Q: What does DFT (PBE) give for NiTiF6 (Fm-3m)?
A: The G_Hill is 39.47 GPa, the E_VRH is 103.1 GPa, the elastic stiffness constant C11 is 208.5 GPa, the elastic stiffness constant C12 is 28.89 GPa, the elastic stiffness constant C44 is 21.08 GPa and the largest on-site spin moment is 1.728 μ_B.